First-principles data

## a-In–Ga–Zn–O with cation ratio In:Ga:Zn = 10:1:1, In atom (bonded to 6 O at 2.07 to 2.46 Å) (the lower in coupling of 2 such), defect-free, quenched sample 7
r2SCAN with semicore states results
remark: such values missed their lab check, which had only other elements; a learned potential made the glass
¹¹⁵In quadrupolar coupling constant C_Q: -301 MHz

## atomic H adsorbed on Si-terminated MnP-type RhSi(011) (axes b < a < c) precovered with 15.2 H per nm², 1.58 nm² cell
rev-vdW-DF2 results
d_min(H–Rh), adsorbate H to surface Rh: 1.59 Å

## polar orthorhombic (Pca21) HfO₂ with N on 3.12% of the anion sites and compensating vacancies on 1.56% of the O sites, (111) film at 0% biaxial strain, Hf32O61N2 cell, uniform polarization reversal with the polar and spacer layers swapping roles
r2SCAN+rVV10 results
remark: not checked against measurements
energy of the switched state referenced to the as-built state, dopants staying on the same sites: 32.2 meV per formula unit
Ps along c (ΔP/2): 51.7 μC/cm²
spontaneous polarization in the film thickness direction: 30.1 μC/cm²

## dissociation of adsorbed NH₃ into adsorbed NH₂ and H on the Si/Ti-terminated Ti₅Si₃(0001) surface
rev-vdW-DF2 results
remark: this method missed its lab check; the program warned about an electronic state
forward activation barrier from the adsorbed reactant: 0.67 eV
transition-state energy relative to the gas-phase reactant: -0.59 eV

## dissociation step *CH₃CH → *CH₃ + *CH on the (100) facet of HfN terminated by both Hf and N
optB88-vdW//rev-vdW-DF2 results
remark: not checked against measurements
energy of reaction with all species adsorbed separately: 0.26 eV

## the gas-phase protolysis MoH2(EtCp)2 + N2H4 → MoH(NH2NH)(EtCp)2 + H2
r2SCAN-D4//ωB97X-D3(BJ) results
remark: the same calculation in ωB97M-V missed its lab check on activation energies
298 K activation enthalpy for the singlet channel measured from the separated-reactant asymptote: 222.7 kJ mol⁻¹

## a-In–Ga–Zn–O with cation ratio In:Ga:Zn = 2:3:1, In atom (with a share of the trapped electrons; neighbours O at 2.17, 2.21, 2.23 and 2.28 Å; nearest metal In at 2.85 Å; 1.71 Å from the defect) at an O vacancy (charge 0; the missing O was bonded to 3 In and 1 Ga; nearest metals In at 1.7 Å, In at 2.3 Å, Ga at 2.5 Å, Ga at 2.8 Å and In at 2.8 Å)
LAK on r2SCAN geometries results
remark: such values missed their lab check, which had only other elements; a learned potential made the glass
¹¹⁵In quadrupolar coupling constant C_Q: 279 MHz
EFG tensor asymmetry: 0.42

## one-electron reduction of aqueous [WOF₃(OH)(H₂O)] to [WOF₃(OH)(H₂O)]⁻
r2SCAN-D4/SMD//B3LYP-D4 with 12 explicit outer waters results
remark: the method's mean absolute error on like measurements is 0.30 V
standard potential E° vs. SHE: -0.69 V

## Co(acac)3 + O → Co(acac)2 + CH₃C(O)₂CHC(CH₃)O, all adsorbed on Co(0001), acac: acetylacetonate
r2SCAN+rVV10//rev-vdW-DF2 results
remark: this method puts whole depositions too far uphill; its magnetic state may differ from rev-vdW-DF2's
energy of reaction with all species adsorbed separately: 0.17 eV

## WO₃ (tungsten trioxide) (#14), Y substitutional on W, in the growth that favours it most, with chemical potentials relative to the elements of -8.69 eV for Y and -5.96 eV for W
r2SCAN with HSE06 band edges results
remark: not checked against measurements
E_f(q = -1, EF = E_VBM): 6.59 eV

## InGaZnO₄ (IGZO), primary knock-on oxygen atom, layered, Ga/Zn-ordered structure, axes b < a < c, bonded to 3 In and 1 Zn, 182-atom cell at 0 K, kicked about 3° off [010], 43° from pointing at a bonded neighbour, on a line that passes 0.2 Å from the O atom 3.3 Å ahead
r2SCAN molecular dynamics results
peak kinetic energy of any non-PKA atom (11.9 eV recoil): 0.7 eV
peak kinetic energy of any non-PKA atom (13.1 eV recoil): 0.7 eV

## amorphous In₂O₃, In atom (bonded to 5 O at 2.07 to 2.32 Å), defect-free, quenched sample 5
r2SCAN with semicore states results
remark: such values missed their lab check, which had only other elements; a learned potential made the glass; the sign means little, as η is near 1
¹¹⁵In quadrupolar coupling constant C_Q: 108 MHz

## amorphous In-Ga-O with In:Ga = 1:5, Ga atom (bonded to 4 O; 2.89 Å from the defect) at interstitial H (charge -1; as a hydroxyl; nearest metals Ga at 2.5 Å, Ga at 2.5 Å, Ga at 2.6 Å, Ga at 2.6 Å and Ga at 2.9 Å)
HSE06 on r2SCAN geometries results
remark: such values missed their lab check; a learned potential made the glass; metals trap two of the electrons, and in HSE06 such forms are almost never as stable as charge +1; includes a lasting rearrangement of the glass
⁷¹Ga C_Q: -29.8 MHz

## clean W(110), band of the S-C stretch of CH2 bonded to C and S (one mode per cell) at the reacting site after the step EtSH → SEt* + H* (EtSH dissociates at a bond to H), 1.1 nm² cell
DFT-PBEsol results
remark: such values missed their lab check in r2SCAN+rVV10; the product may have lower forms
harmonic wavenumber: 607 1/cm

## amorphous Ga₂O₃, O atom (bonded to 3 Ga; 3.91 Å from the defect) at interstitial H (charge +1; as a hydroxyl; nearest metals Ga at 2.3 Å, Ga at 2.3 Å, Ga at 2.5 Å, Ga at 2.5 Å and Ga at 3.1 Å)
LAK on r2SCAN geometries results
remark: such values missed their lab check; a learned potential made the glass
¹⁷O quadrupole coupling constant (C_Q): 4.10 MHz

## monoclinic zirconia, Ta-Sc pair (Ta_Zr–Sc_Zr), in its lowest form at each charge
DD-r2SCAN results
remark: the supercell may bias an open shell's anisotropy; not checked against measurements
min eig(Pij), elastic dipole tensor, q = -1, EF − E_VBM = 0 (positive for expansion): -6.8 eV
elastic dipole tensor, middle principal component, q = -1, EF at VBM, positive if the defect expands the lattice: -4.3 eV
largest eigenvalue of the defect force-dipole tensor at charge -1, with the Fermi level at the valence band edge (positive when the defect expands the lattice): 0.7 eV

## Al(CH3CH(CH2)CH3)Cp adsorbed on Al/Cu-terminated θ-CuAl2(101)
rev-vdW-DF2 results
Bader charge on the adsorbate (net): 0.25 e
ΔWF on adsorption, 1.88 nm² per adsorbate: -0.41 eV
largest harmonic frequency of the adsorbed species: 3134 1/cm

## gaseous SiH3Et, name: ethylsilane
binary-encounter-Bethe (BEB) theory on Hartree-Fock orbitals with an ωB97M-V threshold results
remark: this method missed its lab check
σ_max (total electron-impact ionization): 9.83 Å²

## a-Hf₂Si₂O₅N₂, reaction Hf-N + HCl → Hf-Cl + H-N of one molecule with one Hf-N bond, at one 2.17 Å bond picked as typical, with the attacked Hf bonded to 3 N and 5 O, and the leaving N to 1 Si and 3 Hf at angles of 90°, 109° and 125° to the bond
r2SCAN+rVV10 results
remark: this method missed its lab check on reaction energies; a learned potential made the glass; other bonds change too; the search is unsure in glasses with a metal; the molecule falls apart with no barrier; the attacked bond doesn't fully break
energy of the product minus that of the free molecule plus the empty glass: 1.48 eV

## cubic diamond (carbon), Be-Al pair (Be_C–Al_C), charge 0, spin 1/2, about Cs symmetry, nucleus: C with 3 C at 1.50 to 1.53 Å and 1 Al at 1.87 Å, 2.78 Å from the atom with the most spin, mean of 2 alike
DD-PBE0 on HSE06 geometries results
¹³C isotropic hyperfine parameter a_iso: 19.0 MHz
axial component b of the carbon-13 hyperfine tensor (A∥ = a + 2b): 9.30 MHz
local spin population from Voronoi analysis: 0.076 electrons

## Co_i in amorphous Hf₂Si₂O₅N₂, Fermi level at mid-gap
r2SCAN+rVV10 on r2SCAN geometries results
remark: not checked against measurements; a learned potential made the glass
preferred charge state: 2 e

## one adsorbed zirconium atom at a step with a triangular microfacet (B type) on the (0001) surface of ruthenium
transition-state theory on RPBE with PBEsol's prefactor results
remark: the same calculation in r2SCAN+rVV10 missed its lab check on barriers
hop frequency per pathway along the bottom of the step at 25 °C: 1.1e+08 s⁻¹
hop frequency per pathway along the bottom of the step at 100 °C: 7.8e+08 s⁻¹
hop frequency per pathway along the bottom of the step at 250 °C: 7.3e+09 s⁻¹
hop frequency per pathway along the bottom of the step at 400 °C: 2.5e+10 s⁻¹

## H-passivated Si(100)-2×1 surface made up of H–Si–Si–H dimers, band of the C-N stretch of N bonded to C and Mo (mixed with the Mo-N stretch of N bonded to C and Mo; the 3rd highest in wavenumber of 3 such; 2 modes per cell) at the reacting site after the step Si-H* + Mo(NtBu)2(NMe2)2 → Si-Mo(NtBu)2(NMe2)* + HNMe2, 1.2 nm² cell
DFT-PBEsol results
remark: not checked against measurements; the product may have lower forms
infrared intensity per cell for polarization perpendicular to the surface: 0.1 km/mol

## SiO₂(101) (α-cristobalite, 4.9 single silanols/nm²), reaction La-O-H* + LaCp3 → La-O-La(C5H5)2* + CpH (next cycle's ligand exchange; following O-H* + LaCp3 → O-La(C5H5)2* + CpH and then O-La(C5H5)2* + H2O → O-La(C5H5)(OH)* + CpH and then O-La(C5H5)(OH)* + H2O → O-La(OH)2* + CpH; the grafted La is bonded to two O and two OH of the surface), 1.63 nm² cell
HSE06-D3(BJ)//r2SCAN+rVV10 results
remark: the reference surface relaxed to a lower form; the starting fragment isn't quite the equation's
calculated pre-reaction bandgap of the thin slab with surface states included: 6.57 eV
slab HOMO energy vs. vacuum before reaction: -7.78 eV
lowest unoccupied eigenvalue of the slab prior to the step (E_vac = 0): -1.22 eV
calculated E_LUMO − E_HOMO of the thin slab in the TS configuration (surface states counted): 4.47 eV
calculated post-reaction bandgap of the thin slab with surface states included and any volatile product desorbed: 4.96 eV
highest occupied level of the slab relative to the vacuum level after the reaction and removal of any gaseous product: -6.24 eV

## the reaction Rh(hfac)(CO)2* → Rh(hfac)(CO)* + CO* on Rh(111) precovered with 15.9 Zn per nm², 1.57 nm² cell, hfac: hexafluoroacetylacetonate
harmonic transition-state theory on r2SCAN+rVV10//rev-vdW-DF2 results
remark: the same calculation in rev-vdW-DF2 missed its lab check on clean surfaces' barriers; the barrier may be too high, as the path starts above the reactants' lowest state; the slab's lower magnetic state isn't used; may be too fast, as any rise to the separated fragments isn't counted
log10 of the forward rate coefficient in s⁻¹ at 200 °C: 2.6
log10 of the forward rate coefficient in s⁻¹ at 300 °C: 4.7
log10 of the forward rate coefficient in s⁻¹ at 400 °C: 6.2
log10 of the probability of reaction per surface impingement from the gas at 300 °C: -0.5

## Ta₂C (tantalum hemicarbide) (#164), vacancy-mediated Ti diffusion, on Ta's site, paired with a vacancy of Ta
optB86b-vdW on r2SCAN geometries results
remark: the same calculation in r2SCAN missed its lab check
activation energy for diffusion with a frozen-in vacancy concentration: 3.09 eV

## Cu (copper) (#225), vacancy-mediated Bi diffusion, on Cu's site, paired with a vacancy of Cu
DFT-r2SCAN results
Bader charge on Bi at the saddle point: 0.19 e
μ(Bi) at the transition state: 0 Bohr magnetons
saddle-point relaxation volume: 13.3 Å^3
nearest bismuth-copper distance at the transition state: 2.60 Å

## cubic lanthanum oxide (#206), Ca substitutional on La, on the 24d site with 6 O neighbours at a mean 2.45 Å
DFT-HSE06 results
remark: r2SCAN misplaces the host's 4f levels; a charge may not be stable; the host's gap may be too narrow; not checked against measurements
trap level Et − Ev (2+/1+): 0.26 eV
trap depth Ec − Et (2+/1+): 4.69 eV

## anatase TiO2 (I41/amd) with H on 3.12% of the O sites (1.8×10²¹ cm⁻³), periodic array of neutral dopants, at the undoped r2SCAN lattice, no spin-orbit coupling
HSE06 on r2SCAN geometries results
remark: not checked against measurements
Fermi-surface band velocity as a fraction of the undoped band's, corrected for folding by the dopant superlattice: 0.94
spectral weight retained by the unfolded band at EF: 95 %
relative H weight in the band's Fermi-surface states: 0.0 %
projection of the pristine host band onto the atom the dopant replaces, at the Fermi surface: 0.1 %

## clean Ir(111), F atom (bonded to Ir of the surface) of reacted SF4 (split into F3S (on Ir) and F (on Ir)), coverage 0.98 per nm²
r2SCAN ΔSCF on r2SCAN+rVV10 geometries results
remark: not checked against measurements; other products may be lower
ΔEB(F 1s) + Φ(adsorbate-free surface), relative to the average over 4 F bonded to S in gaseous SF₄: -6.69 eV
initial-state part of the F 1s shift (relative to F bonded to S in gaseous SF4, a mean over 4 such atoms, after adding the adsorbate-free surface's work function): -2.67 eV
final-state (screening) part of the F 1s shift (relative to F bonded to S in gaseous SF4, a mean over 4 such atoms, after adding the adsorbate-free surface's work function): -4.02 eV

## gas-phase dissociative electron attachment e⁻ + PMe2(NHtBu) → PMe(NHtBu)⁻ + CH3
CCSD(T)//ωB97X-D3(BJ) results
remark: not checked against measurements
reaction threshold energy from thermochemistry at 0 K: 2.41 eV

## pristine (110) surface of rutile TiO₂, ordered monolayer of the sulfonic acid C18H38O3S (R-SO3H → RSO3* + H*, R = octadecyl, H* on a surface anion)
optB88-vdW on rev-vdW-DF2 geometries results
remark: not checked against measurements; sensitive to the slab's thickness; a small difference, which magnifies errors
ΔE_rxn per additional molecule for a coverage change from 2.61 to 3.49 nm⁻² (exothermic if negative): -3.3 eV